cubic CsPbCl3 (space group Pm-3m) by DFT-r2SCAN -> formation enthalpy -1.77 eV atom⁻¹
Cs2ZrO3 (space group Cmcm) by DFT-r2SCAN -> rigidity modulus 20 GPa, modulus of elasticity 52 GPa
SmTiO₂N (space group Pmc2₁, orthorhombic) by DFT-r2SCAN -> density ρ 6.88 g/cm^3
Ce2Ac2O7 (space group Fd-3m), face: (1 1 1) by r²SCAN+rVV10 (remark: with most of the surface rearranged) -> Wulff-averaged surface energy 1.17 J/m², flatness of the Wulff polyhedron 1, elongation of the equilibrium crystal habit 1, particle sphericity from the Wulff construction 0.93, formation energy ΔE_f for a 5 nm crystallite -3.578 eV atom⁻¹, contribution of {111} to the surface area of the equilibrium crystal shape (ECS) 0.0 %